DFT results

formula, functional, remark, result
Pnma CoB(210) on Fm-3m Mg2Sn(110), r2SCAN+rVV10 with HSE06 band edges, this method failed a lab check: a barrier's change between two metals on one substrate, φ_Bn -0.02 eV; φ_Bp 0.06 eV
CdTe(001) with a LaOs₂ overlayer, r2SCAN with HSE06 band edges, this method failed its lab check, φ_Bn -0.17 eV; φ_Bp 1.41 eV
bcc Na(100)/cubic ScN(100) interface, r2SCAN+rVV10 with HSE06 band edges, this method failed a lab check: a barrier's change between two metals on one substrate, φ_Bn -0.18 eV; φ_Bp 1.10 eV
Sn(100) on MgF2(101) (rutile structure), r2SCAN+rVV10 with HSE06 band edges, -, φ_Bn 3.34 eV
fcc Rh(111)/monoclinic B₄C(010) interface, r2SCAN+rVV10 with HSE06 band edges, this method failed a lab check: a barrier's change between two metals on one substrate, φ_Bn 2.27 eV; φ_Bp 1.52 eV
Si₃N₄(0001) (β-silicon nitride structure) with a Pt(111) overlayer, r2SCAN+rVV10 with HSE06 band edges, -, φ_Bn 4.17 eV
diamond(110) with an Y₃Ge₅ overlayer, r2SCAN with HSE06 band edges, this method failed its lab check, φ_Bn 4.12 eV; φ_Bp 1.18 eV
BP(110) with an Al overlayer, r2SCAN with HSE06 band edges, this method failed a lab check: a barrier's change between two contacts on one III–V crystal; this method failed a lab check: a barrier's change between two nitrides or other such compounds on Si or Ge, φ_Bn 1.50 eV; φ_Bp 0.45 eV
tetragonal Nb₅Se₄(110)/tetragonal BaAl₂Te₄(100) interface, r2SCAN+rVV10 with HSE06 band edges, this method failed a lab check: a barrier's change between two metals on one substrate, φ_Bn 0.31 eV; φ_Bp 1.70 eV
"Si(001) with a Pt₂Si overlayer, with P segregation", r2SCAN with HSE06 band edges, this method failed its lab check, φ_Bn 0.40 eV; φ_Bp 0.72 eV
"Si(110) with a Hf₅Si₃ overlayer, with Pt segregation", r2SCAN with HSE06 band edges, this method failed its lab check, φ_Bn 0.78 eV; φ_Bp 0.33 eV
hexagonal Hf(0001)/rhombohedral Ga₂O₃(0001) interface, r2SCAN+rVV10 with HSE06 band edges, this method failed a lab check: a barrier's change between two metals on one substrate, φ_Bn 0.21 eV; φ_Bp 4.42 eV